## ZnInGaO4 (R3m), Er on Zn's site, ordered model, charge +1
PBEsol results
remark: its small supercell probably lowers the symmetry
smallest eigenvalue of the on-site force-constant matrix of Er: 19.3 eV/Å²
on-site IFC of Er (intermediate axis): 19.4 eV/Å²
on-site spring constant k$_{max}$ of erbium in the direction of greatest stiffness: 21.6 eV/Å²